| Crystal | Theory | Result |
|---|---|---|
| TiC on 1.8 nm HfO2 and 0.7 nm SiO2, oxygen plane with 3 N, contact plane with 4 Hf | PBE | threshold voltage -0.406 V; gate effective work function 3.80 eV; interfacial work of separation 7.95 J m-2 |
| TiN/HfO2 (2.1 nm)/SiO2 (0.7 nm) gate stack with 1 Al and 2 Zr in the cap plane, 3 vacancies in the oxygen plane and 4 vacancies in the contact plane | LDA | threshold voltage 0.387 V; log10 gate leakage -5.72 A/cm²; channel charge per unit area 4.34 10¹²/cm²; gate effective work function 4.60 eV; interfacial work of separation 10.1 J m-2 |